{"compound": "cubic CrSn4", "space_group": "Im-3m", "system": "in the CrAl4 lattice", "method": "LDA", "lowest ω_opt(Γ) (< 0 if imaginary) [cm-1]": -68.50}
{"compound": "trigonal Hf2SSe2Te", "space_group": "P3m1", "method": "rVV10", "single-crystal elastic constant C33 [GPa]": 42.68, "single-crystal elastic constant C44 [GPa]": 10.57, "Poisson's ratio (Hill)": 0.242}
{"compound": "rhombohedral Mg3Se4Zn", "space_group": "R-3m", "method": "WC", "ΔEf [eV atom⁻¹]": -1.11}
{"compound": "tetragonal HfNi4", "space_group": "I4/m", "method": "MACE-MPA-0 (machine-learned potential)", "single-crystal elastic constant C44 [GPa]": 91.84, "Poisson's ratio (Hill)": 0.331, "longitudinal sound speed in the polycrystalline material [km s⁻¹]": 4.576, "polycrystalline transverse sound velocity [km s⁻¹]": 2.299, "elastic-constant Debye temperature TD [K]": 330.0}